With DD-RSH-CAM, we obtain for a magnesium interstitial defect in zircon-type ZrSiO₄ a d_min(Mg–O), q = +2 of 1.89 Å, a d_min(Mg–O), q = +1 of 1.90 Å and a d_min(Mg–O), q = 0 of 1.85 Å.